r2SCAN+rVV10 predicts that Gd6IrCl10 (P-1) has an electric field gradient (EFG) Vzz at iridium nuclei of 45.7 ×10²¹ V/m², an EFG asymmetry parameter η at the Ir site of 0.40, an Ir NQCC (absolute value) of 902 MHz and a highest Ir NQR frequency of 463 MHz.